DFT results

Compound	Case	Theory	Remark	Energy per atom relative to the bulk metal [eV]	Binding energy per atom against free atoms (positive if bound) [eV]
a 2-atom Mg cluster on Si(100)-(2×1), with one H on each dimer atom	lowest form found, unreacted with the surface	r2SCAN+rVV10	this method missed its lab check	1.36	0.46